Computed values

Formula & Method & Equilibrium charge state at midgap [e] \\
\hline
S-site NH3 substitutional in a freestanding trigonal-prismatic (2H) MoS2 monolayer & rev-vdW-DF2 & 0.00 \\